Crystal	Space group	Method	Remark	Result
CsNa2F3	Immm, no. 71	SevenNet-l3i5 (machine-learned potential)	without LO-TO splitting	top zone-centre optical mode 273 cm-1
Si3GeS4Se4	P1, no. 1	HSE06+D3	-	calculated band-gap energy 3.28 eV